Calculations on Ir3NiSi2 (P-4m2) with HSE06 hybrid DFT yield a volume per atom of 14.1 A^3/atom.
Calculations on SnGe3SeS2Te (Pm) with rVV10 yield an enthalpy of formation of -0.29 eV atom⁻¹.
Calculations on Pt5Ag3 (Cmmm) with EAM (force field) yield a lowest optical-branch frequency at the BZ center (negative for an imaginary mode) of 69.33 1/cm.
With r2SCAN meta-GGA, we obtain for Ta3OsRu2Fe3Zn3 (Imm2) a mean density of states in a window of roughly ±0.4 eV centred on EF of 0.728 states/eV per atom, a near-EF spin polarization of -67.80 % and a highest spin moment of any atom of 1.781 Bohr magnetons.
Calculations on Ca2PdAu (Fm-3m) (+1% biaxial strain in the (110) plane, other dimensions held) with SOGGA yield a mean density of states in a window of roughly ±0.2 eV centred on EF of 0.461 states/eV per atom, a Fermi-surface average of vF of 6.936 10⁵ m/s, a strain energy of 1.701 meV/atom and a direction-averaged in-plane stress σip (positive for tension) of 1.308 GPa.
With WC, we obtain for Tl3TeBr (C2/m) (+3% biaxial strain in the (100) plane) a volume per atom of 35.6 A^3/atom.
With HSE06 hybrid DFT, we obtain for CsRbNa2TiTe4 (P2) (remark: doubtful: it includes the strain energy of another functional's geometry) an enthalpy of mixing ΔH_mix from the C222 end members Cs2Na2TiTe4 and Rb2Na2TiTe4 of -1.578 meV/atom.
Calculations on SrCaPI (R3m) (on the lattice of SrCaAsI) with r2SCAN meta-GGA yield a computed Eg of 2.08 eV.
With DFT-LDA, we obtain for CaZnCuGe2 (I-4m2) a computed Eg of 0.00 eV.
Calculations on Cs3RbS2 (P-4m2) (at 0.5 GPa) with DFT (PBEsol) yield a static dielectric constant κ of 6.8.
With DFT-LDA, we obtain for Sr2Ir3Cu (R-3m) (remark: doubtful: it includes the strain energy of another functional's geometry) an enthalpy of formation of -0.18 eV atom⁻¹.
Calculations on CuHg2GaTe3S (Cm) (+1.2% biaxial strain in the (001) plane) with r2SCAN meta-GGA yield a volume per atom of 29.0 A^3/atom.
With HSE06 hybrid DFT, we obtain for RbIr2As2 (I4/mmm) (remark: without LO-TO splitting) a highest-frequency Γ mode without LO–TO splitting of 268 1/cm.
Calculations on Mo2PtS6 (C2/m) (on the lattice of Sn2PtS6) with r2SCAN+rVV10 yield a lowest optical-branch frequency at the BZ center (negative for an imaginary mode) of 83.62 1/cm.
Calculations on CdGaSbTe (R3m) with PET-MAD-S 1.6 (machine-learned potential) yield an enthalpy of formation of -0.37 eV atom⁻¹.
Calculations on Ag2LaPtGa (I4mm) (on the lattice of Mg2LaPtGa) with DFT (PBEsol) yield a mean density of states in a window of roughly ±0.2 eV centred on EF of 0.423 states/eV per atom, a direction-averaged ωp of 3.924 eV, a Drude ħω_p (ab-plane component) of 3.937 eV, an intraband plasma frequency ωp (E ∥ c) of 3.899 eV, a ρ0λ averaged over transport directions of 20.02 10⁻¹⁶ Ω m² and a ρλ perpendicular to the c-axis of 19.40 10⁻¹⁶ Ω m².
Calculations on Bi2Te2O7 (C2/m) (-1% uniaxial strain along [100]) with r2SCAN meta-GGA yield a maximum distance from Te to its first-shell neighbors of 2.214 Å and a mean transverse normal strain of 0.554 %.
With TM, we obtain for Ga2AlNP2 (P3m1) (+2% biaxial strain in the (0001) plane) a volume per atom of 17.6 A^3/atom.
With r2SCAN+rVV10+SOC, we obtain for In2Ga2PAs3 (P3m1) (+3.6% uniaxial strain along [0001]) a volume per atom of 25.2 A^3/atom.
Calculations on TiIrPtNi (Pmmm) with DFT (PBEsol) yield an enthalpy of formation of -0.72 eV atom⁻¹.
Calculations on CdHgSe2 (I-42d) with r2SCAN meta-GGA (remark: doubtful: two programs disagree under PBEsol) yield an average lattice thermal conductivity at room temperature of 0.836 W m⁻¹ K⁻¹, a κ_lat ⊥ c at room temperature of 0.828 W m⁻¹ K⁻¹, a phonon thermal conductivity along the c-axis at room temperature of 0.851 W m⁻¹ K⁻¹ and an isotropic average of the lattice thermal conductivity tensor at room temperature in the absence of isotopic disorder of 0.837 W m⁻¹ K⁻¹.
Calculations on Mn3Co (Pm-3m) with HISS (remark: doubtful) yield a computed Eg of 0.00 eV.
With PET-MAD-S 1.6 (machine-learned potential), we obtain for HfTi3N2 (Imma) a maximum zone-centre phonon frequency ω_max of the modelled cell of 627.1 1/cm and an enthalpy of mixing ΔH_mix from the P42/mnm end members Ti2N and Hf2N of 31.89 meV/atom.
Calculations on Sc2RuNi (P4/mmm) with AM05 (remark: without LO-TO splitting) yield a highest-frequency Γ mode without LO–TO splitting of 323 1/cm.
With sX-LDA, we obtain for PdTeSe (P3m1) a computed Eg of 0.00 eV.
Calculations on BaSrAu2P2 (Imm2) with PET-OMat-S (machine-learned potential) yield a volume per atom of 25.1 A^3/atom.
With DFT (PBEsol), we obtain for NaMgBN2 (I-4m2) (remark: doubtful) a lowest optical-branch frequency at the BZ center (negative for an imaginary mode) of 180.0 1/cm.
With HSE06 hybrid DFT, we obtain for SrMn2P2 (P-3m1) (on the lattice of CaMn2P2) (remark: doubtful: it relaxed to a cell whose proportions differ from the given one's by over 8%) a mean density of states in a window of roughly ±0.2 eV centred on EF of 0.053 states/eV per atom, a near-EF spin polarization of -23.99 % and a highest spin moment of any atom of 4.489 Bohr magnetons.
Calculations on Mg2AgInSe4 (I-42m) (-0.75% biaxial strain in the (100) plane) with DFT (PBEsol) yield a volume per atom of 26.6 A^3/atom.
With HSE03, we obtain for Ba2TaSnO6 (P4/mmm) (at 8 GPa) a mean density of states in a window of roughly ±0.2 eV centred on EF of 0.178 states/eV per atom.
Calculations on Hg3Zn4S7 (I-4m2) with r2SCAN meta-GGA yield a lowest optical-branch frequency at the BZ center (negative for an imaginary mode) of 21.61 1/cm, an average lattice thermal conductivity at room temperature of 2.361 W m⁻¹ K⁻¹, a κ_lat ⊥ c at room temperature of 3.028 W m⁻¹ K⁻¹ and an isotropic average of the lattice thermal conductivity tensor at room temperature in the absence of isotopic disorder of 2.411 W m⁻¹ K⁻¹.
With HSE06 hybrid DFT, we obtain for Nb4VGe (Amm2) an enthalpy of formation of -0.22 eV atom⁻¹.